First-principles data

Within r2SCAN, InAs [F-43m, No. 216] (under (111)[11-2] shear, all other stress components relaxed) is found to have a separation of the indium–arsenic neighbours most extended by the load when sheared to 17.5% strain of 2.667 Å, a separation of the indium–arsenic neighbours most extended by the load when sheared to 21% strain of 2.674 Å, a separation of the indium–arsenic neighbours most extended by the load when sheared to 24.5% strain of 2.683 Å, a separation of the indium–arsenic neighbours most extended by the load when sheared to 28% strain of 2.692 Å, a separation of the indium–arsenic neighbours most extended by the load when sheared to 31.5% strain of 2.703 Å and a separation of the indium–arsenic neighbours most extended by the load when sheared to 35% strain of 2.713 Å.